Simulation summary

| Crystal | Symmetry | Case | Method | Remark | Result |
|---|---|---|---|---|---|
| tetragonal Nb2Co2GaSb | I-42d | - | GGA-PBEsol | - | m_h* (harmonic average over directions) 0.503 mₑ |
| rhombohedral KNaLiAu3P2 | R3m | - | vdW-DF-cx | doubtful: the gap is so narrow that the bands may be inverted | m_h* (harmonic average over directions) 0.154 mₑ |
| rhombohedral In2GaAlO6 | R-3 | - | r²SCAN | - | m_h* (harmonic average over directions) 1.460 mₑ; G_VRH 95.15 GPa; VRH Young's modulus 240.7 GPa; C11 376.3 GPa; C12 167.4 GPa; C13 72.38 GPa |
| triclinic Ge4Zn2O4Br3Cl | P1 | - | rev-vdW-DF2 | doubtful | m_h* (harmonic average over directions) 1.262 mₑ |
| monoclinic InGa2Al2BAs6 | Cm | - | r²SCAN | - | m_h* (harmonic average over directions) 0.125 mₑ; ΔE_mix vs. Cm Ga3Al2BAs6 and Cm In3Al2BAs6 4.654 meV per atom |
| orthorhombic zinc tantalate | Imm2 | - | r²SCAN | doubtful | m_h* (harmonic average over directions) 1.616 mₑ |
| monoclinic CdSr3CaO5 | Cm | - | GGA-PBEsol | doubtful | m_h* (harmonic average over directions) 1.204 mₑ |
| monoclinic W2Mo3S5Se5 | Cm | - | optB88-vdW | - | m_h* (harmonic average over directions) 0.835 mₑ |
| orthorhombic BaSrAl4S4Se4 | C222 | - | LMBJ | - | m_h* (harmonic average over directions) 1.004 mₑ |
| triclinic HgGaAlS3Se | P1 | - | mTASK | - | m_h* (harmonic average over directions) 0.559 mₑ |
| trigonal IrSF | P3m1 | - | DFT-LDA | - | m_h* (harmonic average over directions) 1.014 mₑ |
| CaTlSCl | R3m | sheet, 2 layers | optB88-vdW | - | m_h* (harmonic average over directions) 6.748 mₑ |